Computed values

At the r²SCAN level, Y2PdAu3 in Pmm2, no. 25 shows a Re(ε) at 633 nm of -3.4 and a dielectric loss factor ε″ at 633 nm wavelength of 12.

According to r²SCAN, ZrRhPdGa in I-4m2, no. 119 has a Re(ε) at 633 nm of 12 and a dielectric loss factor ε″ at 633 nm wavelength of 24.

According to r²SCAN, MgIn11 in P4/mmm, no. 123 has a Re(ε) at 633 nm of -42 and a dielectric loss factor ε″ at 633 nm wavelength of 16.

At the r²SCAN level, CaNi2Al10 in Cmcm shows a Re(ε) at 633 nm of -14 and a dielectric loss factor ε″ at 633 nm wavelength of 32.

At the r²SCAN level, MoPt2Cu in P4/mmm shows a Re(ε) at 633 nm of -0.11 and a dielectric loss factor ε″ at 633 nm wavelength of 28.

According to r²SCAN, LaIr2Al2 in P4/nmm, no. 129 has a Re(ε) at 633 nm of 1.9 and a dielectric loss factor ε″ at 633 nm wavelength of 22.

According to r²SCAN, HfZrPd2Cu2In2 in P-4m2, no. 115 has a Re(ε) at 633 nm of -0.94 and a dielectric loss factor ε″ at 633 nm wavelength of 14.

At the r²SCAN level, LaAu3Sn in Cmcm shows a Re(ε) at 633 nm of -8.4 and a dielectric loss factor ε″ at 633 nm wavelength of 18.

At the r²SCAN level, Fe2GaSi in P4/mmm, no. 123 shows a Re(ε) at 633 nm of 6.6 and a dielectric loss factor ε″ at 633 nm wavelength of 22.

At the r²SCAN level, La8Ir3Au3N in R-3m shows a Re(ε) at 633 nm of -2.5 and a dielectric loss factor ε″ at 633 nm wavelength of 8.5.

At the r²SCAN level, ZrZn3 in P63/mmc shows a Re(ε) at 633 nm of -0.46 and a dielectric loss factor ε″ at 633 nm wavelength of 17.

According to r²SCAN, Y6As2P3Te in C2/m, no. 12 has a Re(ε) at 633 nm of 10 and a dielectric loss factor ε″ at 633 nm wavelength of 7.7.